Computed values

Vacancy-mediated migration of Sc in RuTi in Pm3̄m, #221 (substitutional on the Ti site, paired with V_Ti) was studied in DFT-r2SCAN (remark: this method missed its lab check; an upper bound), where its activation energy of diffusion at a fixed vacancy concentration equals 2.65 eV.
Vacancy-mediated migration of Ta in niobium trialuminide (NbAl₃) in I4/mmm, #139 (substitutional on the Al site, paired with V_Al) was studied in optB86b-vdW on r2SCAN geometries (remark: the same calculation in r2SCAN missed its lab check; an upper bound), where its activation energy of diffusion at a fixed vacancy concentration equals 0.80 eV.
Vacancy-mediated migration of Li in titanium disilicide (TiSi₂) in Cmcm, #63 (substituting for Si, with an Si vacancy partner, cell setting a < c < b) was studied in DFT-r2SCAN (remark: this method missed its lab check), where its activation energy of diffusion at a fixed vacancy concentration equals 1.12 eV.
Within RPBE on r2SCAN geometries, vacancy-mediated migration of Os in niobium monocarbide (NbC) in Fm3̄m, #225 (substitutional on the Nb site, paired with V_Nb) (remark: the same calculation in r2SCAN missed its lab check; the ideal crystal is unstable in this method) is found to have an activation energy of diffusion at a fixed vacancy concentration of 3.82 eV.